Computed values

* Hf₂PbCaO₆ (Pmm2, no. 25): PBEsol (remark: doubtful) effective mass of electrons 0.87 mₑ
* ZrHf₂Si₃O₁₂ (P1, no. 1): revPBE effective mass of electrons 1.81 mₑ
* α-V2O5 (Pmmn), sheet, 1 layer: LDA effective mass of electrons 2.31 mₑ
* WPb₂O₅ (C2/m, no. 12): PBE effective mass of electrons 0.89 mₑ
* SbSeI (Pnma, no. 62): LDA effective mass of electrons 0.24 mₑ
* ZnTlY₃As₂P₂ (Cmm2, no. 35): PBEsol effective mass of electrons 0.69 mₑ
* Ga₂InSc₆N₉ (P3̄1m, no. 162): LDA effective mass of electrons 0.45 mₑ
* HgZnCd₃SeTe₄ (C222, no. 21): PBE (remark: doubtful: it relaxed to a cell whose proportions differ from the given one's by over 8%) effective mass of electrons 0.03 mₑ
* AlIn₄P₃As₂ (R3m, no. 160): PBE (remark: doubtful: the gap is so narrow that the bands may be inverted) effective mass of electrons 0.03 mₑ
* Ge₄STe₂Se (Pm, no. 6): rVV10 (remark: doubtful) effective mass of electrons 0.21 mₑ
* MoSSe (P63mc): r²SCAN+rVV10 effective mass of electrons 0.53 mₑ
* Al5In3Ga4As12 (P1): PBE effective mass of electrons 0.05 mₑ